First-principles data

According to DFT (r2SCAN), a substrate-free layer, 1.88 nm thick, parallel to the (110) plane of CoSi2 in Fm-3m (10 monolayers) has a density of states at the Fermi level of 0.348 states/(eV atom).

According to LAK on r2SCAN geometries, an In atom (bonded to 4 O and 1 H; to 5 O without the defect; 1.87 Å from the defect) at an O vacancy holding two H (charge +2; as one H on metal and a hydroxyl; the missing O was bonded to 2 In and 2 Zn; nearest metals Zn at 2.0 Å, In at 2.1 Å, In at 2.6 Å, Zn at 3.0 Å and Zn at 3.0 Å) in amorphous In-Zn oxide (In:Zn = 1:2) (remark: such values missed their lab check, which had only other elements; a learned potential made the glass) has a quadrupole coupling C_Q of ¹¹⁵In of -176 MHz.

According to hybrid DFT (HSE06), Li on Hf's site in monoclinic HfO2 in P21/c (remark: a charge may not be stable; the host's gap may be too narrow) has a transition level above valence band (+1/0) of 1.49 eV, a transition level below conduction band (+1/0) of 4.19 eV, a transition level above valence band (0/-1) of 1.53 eV and a transition level below conduction band (0/-1) of 4.15 eV.

According to r2SCAN+rVV10, NaCl-type Al0.67Sc0.33N with Y substituting 4.17% of the cations (no applied stress, one SQS realization with cell contents Al30Sc16Y2N48) (remark: not checked against measurements) has a lattice constant a of 4.257 Å.